crystal	symmetry	case	theory	remark	result
orthorhombic AcBr$_{2}$I	#63	+2% strain applied along the [010] axis	r²SCAN	-	strain energy 0.644 meV per atom; axial stress under uniaxial loading (tensile positive) 0.258 GPa
cubic Cu$_{2}$Lu	#227	-	GGA-PBEsol	-	bulk modulus 109 GPa
rhombohedral Cl$_{6}$FrPt	#166	-	GGA-PBEsol	-	ΔH$_{f}$ -0.83 eV atom⁻¹
tetragonal IrPt$_{2}$Sn	#123	-	PET-OMat-S (machine-learned potential)	-	bulk modulus 213 GPa
orthorhombic ordered Cd$_{0.2}$Hg$_{0.4}$Zn$_{0.4}$Se	#44	-	Stillinger-Weber (force field)	without LO-TO splitting	highest-frequency Γ mode without LO–TO splitting 319 1/cm
triclinic Cl$_{2}$CoF$_{4}$Sn	#2	-	r²SCAN	doubtful: it relaxed to a cell whose proportions differ from the given one's by over 8%	Voigt-Reuss-Hill Poisson ratio ν$_{VRH}$ 0.225; longitudinal sound speed in the polycrystalline material 4.032 km/s; transverse sound velocity v$_{t}$ of the polycrystalline aggregate 2.402 km/s; θ$_{D}$ from the mean sound velocity 300.2 K
tetragonal Ag$_{4}$MgP$_{2}$	#136	-	rVV10	doubtful: it includes the strain energy of another functional's geometry	ΔH$_{f}$ 0.03 eV atom⁻¹
orthorhombic Ir$_{2}$PtZn$_{4}$	#65	-	GGA-PBEsol	-	θ$_{D}$ from the mean sound velocity 305.4 K